First-principles data

According to r2SCAN+rVV10//rev-vdW-DF2, adsorbed (CH3)2NNH2 on Mo(110) (cyclopentadienyl precoverage 2.3 nm⁻²) (slab area 1.75 × 10⁻¹⁴ cm² per cell) (remark: the same calculation in rev-vdW-DF2 missed its lab check on clean surfaces; the clean surface's cell may differ in width) has a change in adsorption energy from the clean surface (positive if weaker) of 0.72 eV.